formula	space group	system	lab value	theory	result
Hf2Mn	C2/m, #12	in the Hf2Mo lattice	-	DFT (PBEsol)	density of states within about 0.2 eV of the Fermi level 1.220 states/eV per atom; spin polarisation near the Fermi level 7.65 %; largest spin moment on one atom 0.417 μB
Hf2Pd3Ag	P4mm, #99	-	-	DFT (PBEsol)	bulk modulus 170 GPa
Ti6CuGa2	P-62m, #189	in the Sc6CuGa2 lattice	-	r2SCAN meta-GGA	density of states within about 0.2 eV of the Fermi level 1.378 states/eV per atom
copper germanide (Cu3Ge)	P63/mmc, #194	-	a = 4.169, c = 7.499 Å (D0_18, phase stable above 636 C)	r2SCAN meta-GGA	lattice constant a 5.236 Å; lattice constant c 4.178 Å; density 8.814 g/cm³; mean distance to the nearest neighbour 2.573 Å